Computed values

With optB88-vdW//rev-vdW-DF2, we obtain for the reaction Mo(N(CH3)2)4* + O* → Mo(CH3NCH2)(N(CH3)2)3* + OH* on Mo(110) precovered with 9.1 O per nm² (surface cell area 1.75 nm²) (remark: the same calculation in rev-vdW-DF2 missed its lab check on clean surfaces' barriers; the clean surface's cell may differ in width) an energy of the transition state less that on the clean surface, both relative to the gas of 0.94 eV.
Calculations on the reaction Ru(dmbd)(CO)3* → Ru(dmbd)(CO)2* + CO* on Ru(0001) precovered with 3.8 NH per nm² (1.59 nm² cell, dmbd: 2,3-dimethylbutadiene) with RPBE//rev-vdW-DF2 (remark: it binds differently on the clean surface) yield an energy of the transition state less that on the clean surface, both relative to the gas of 1.06 eV.
With RPBE//rev-vdW-DF2, we obtain for the Ir(111) surface step HCHO(a) → HCO(a) + H(a) (1.9 MeCp/nm² preadsorbed) (surface cell area 1.61 nm²) (remark: the saddle is mainly another motion than the bond's breaking; the clean surface's cell may differ in width; the clean surface's value is doubtful) an energy of the transition state less that on the clean surface, both relative to the gas of 0.16 eV.